Simulation summary

PBEsol on HSE06 geometries gives Al on Zr's site next to Cl on O's site in monoclinic ZrO2 (P21/c) (charge -1, spin 1/2, on the O site with 3 Zr at a mean 2.09 Å, about C1 symmetry, nucleus: Al with 5 O at 1.82 to 2.03 Å and 1 Cl at 2.33 Å, part of the defect, 4.64 Å from the atom with the most spin) a Voronoi spin population of the atom of 0.000 electrons.